Computed values

| crystal | space group | case | method | remark | result |
|---|---|---|---|---|---|
| Lu5Pb3 | P63/mcm | r2SCAN structure | LAK + Boltzmann transport with a constant mean free path | not checked against measurements | transverse ordinary magnetoresistance Δρ/ρ0 (three-axis mean, B × mean free path = 100 T·nm) 3.2 %; transverse ordinary magnetoresistance Δρ/ρ0 (three-axis mean, B × mean free path = 1000 T·nm) 66 %; orbital Δρ∥/ρ0 averaged over three axes at Bℓ = 100 T·nm 1.3 %; orbital Δρ∥/ρ0 averaged over three axes at Bℓ = 1000 T·nm 22 % |
| the reaction SiH* → H* + Si* on Ni-terminated δ-Ni2Si(100) (axes b < a < c) | - | - | r2SCAN+rVV10//rev-vdW-DF2 | the same calculation in rev-vdW-DF2 missed its lab check | activation energy from the adsorbed reactant 0.29 eV |
| the gas-phase dissociative ionization e⁻ + Zr(OtBu)4 → Zr(OtBu)3⁺ + OtBu + 2 e⁻ | - | - | B2GP-PLYP-D3(BJ)//ωB97X-D3(BJ) | not checked against measurements | thermodynamic threshold energy at 0 K 10.63 eV |
| an adlayer of CH2CHCHCH2 on Rh(211) | - | 1.07 nm² cell | optB88-vdW//rev-vdW-DF2 | - | coverage-averaged adsorption energy at 0.9/nm², per adsorbate, negative when stable -2.78 eV; coverage-averaged adsorption energy at 1.9/nm², per adsorbate, negative when stable -2.76 eV; coverage-averaged adsorption energy at 2.8/nm², per adsorbate, negative when stable -2.41 eV; coverage-averaged adsorption energy at 3.7/nm², per adsorbate, negative when stable -2.14 eV |